Computed values

1. Sr,Nb-codoped polar orthorhombic HfO$_{2}$ (Pca2₁) with 3.12% Sr and 6.25% Nb on the cation sites, 0 GPa, one Hf$_{29}$Nb$_{2}$SrO$_{64}$ quasirandom supercell, lowest of the unconstrained ferroelectric switching paths found, 32 formula units: DFT (PBEsol) (remark: not checked against measurements) ferroelectric switching barrier 55.9 meV per formula unit
2. second transition state in the aqueous cleavage of the Si-C bond of Si(OH)F2-CH3 (a cluster model of a low-k organosilicate) by F⁻ with NH4⁺, 3 further explicit waters, etchant at 1 mol/L, its parts already together, associative path; at this point: Si-O forms and 2 H transfers: ωB97M-V/SMD//B3LYP-D4 Si(central)–C(leaving) Wiberg index 0.70, IAO charge on the central Si atom 1.82 e, leaving C atom charge (IAO) -0.92 e, Wiberg bond order of the Si–O bond being formed 0.49